Computed values

the gas-phase ion-pair formation e⁻ + HfCl3(OMe) → HfCl3⁻ + OCH3⁺ (rearranged) + e⁻ / ωB97M-V//ωB97X-D3(BJ) (remark: not checked against measurements) / thermodynamic energy threshold E_thr at 0 K 11.18 eV
fragmentation of an isolated VO(NH₂)₂ molecule into VO(NH₂)⁻ and NH₂ upon electron attachment / ωB97M-V//ωB97X-D3(BJ) (remark: not checked against measurements) / thermodynamic energy threshold E_thr at 0 K 2.77 eV
the gas-phase dissociative electron attachment e⁻ + As(SiH3)2 → As(SiH3)⁻ + SiH3 / r2SCAN-D4//ωB97X-D3(BJ) (remark: not checked against measurements) / thermodynamic energy threshold E_thr at 0 K 0.99 eV
the gas-phase dissociative ionization e⁻ + C2F5COF → CF3CF2CO + F⁺ + 2 e⁻, parent molecule: pentafluoropropionyl fluoride / ωB97M-V//ωB97X-D3(BJ) / thermodynamic energy threshold E_thr at 0 K 22.50 eV
gas-phase electron-impact dissociative ionization W(CF₃)Cl₅ + e⁻ → Cl⁺ + W(CF₃)Cl₄ + 2e⁻ / PBE0-D3(BJ)//ωB97X-D3(BJ) (remark: not checked against measurements) / thermodynamic energy threshold E_thr at 0 K 15.19 eV
SbF⁺ formation from gas-phase SbFCl (e⁻ + SbFCl → SbF⁺ + Cl + 2e⁻) / CCSD(T)//ωB97X-D3(BJ) (remark: not checked against measurements) / thermodynamic energy threshold E_thr at 0 K 11.86 eV
the gas-phase dissociative electron attachment e⁻ + GeH3Br → GeH3 + Br⁻ / r2SCAN-D4//ωB97X-D3(BJ) (remark: not checked against measurements) / thermodynamic energy threshold E_thr at 0 K 0.15 eV
the gas-phase dissociative ionization e⁻ + IrI(CO) → Ir(CO) + I⁺ + 2 e⁻ / PBE0-D3(BJ)//ωB97X-D3(BJ) (remark: not checked against measurements; includes a large, rough spin-orbit shift; a ground state's spin is unsure) / thermodynamic energy threshold E_thr at 0 K 12.81 eV
gas-phase dissociative electron attachment e⁻ + AlMe2(NHMe) → AlMe(NHMe)⁻ + CH3 / r2SCAN-D4//ωB97X-D3(BJ) (remark: not checked against measurements) / thermodynamic energy threshold E_thr at 0 K 2.46 eV
gas-phase ion-pair formation e⁻ + GaCl2(OPh) → GaCl(OPh)⁺ (rearranged) + Cl⁻ + e⁻ / ωB97M-V//ωB97X-D3(BJ) (remark: not checked against measurements) / thermodynamic energy threshold E_thr at 0 K 7.94 eV
the gas-phase ion-pair formation e⁻ + AlMe2(dmae) → AlMe(dmae)⁺ + CH3⁻ + e⁻, dmae: 2-dimethylaminoethoxo / ωB97M-V//ωB97X-D3(BJ) (remark: not checked against measurements) / thermodynamic energy threshold E_thr at 0 K 8.52 eV
the gas-phase dissociative electron attachment e⁻ + MgCl(OMe) → MgCl⁻ + OCH3 / PBE0-D3(BJ)//ωB97X-D3(BJ) (remark: not checked against measurements) / thermodynamic energy threshold E_thr at 0 K 2.23 eV
loss of H⁻ from MoH(CO)₅ on gas-phase electron attachment to leave neutral Mo(CO)₅ / ωB97M-V//ωB97X-D3(BJ) (remark: not checked against measurements) / thermodynamic energy threshold E_thr at 0 K 0.97 eV
the gas-phase ion-pair formation e⁻ + Mo(NH2)2 → Mo(NH2)⁺ + NH2⁻ + e⁻ / CCSD(T)//ωB97X-D3(BJ) (remark: not checked against measurements) / thermodynamic energy threshold E_thr at 0 K 9.68 eV
the gas-phase dissociative ionization e⁻ + LuF3 → LuF2⁺ + F + 2 e⁻ / B2GP-PLYP-D3(BJ)//ωB97X-D3(BJ) (remark: not checked against measurements) / thermodynamic energy threshold E_thr at 0 K 13.43 eV
the gas-phase ion-pair formation e⁻ + HfCl(NH2)3 → HfCl(NH2)2⁺ + NH2⁻ + e⁻ / CCSD(T)//ωB97X-D3(BJ) (remark: not checked against measurements) / thermodynamic energy threshold E_thr at 0 K 10.35 eV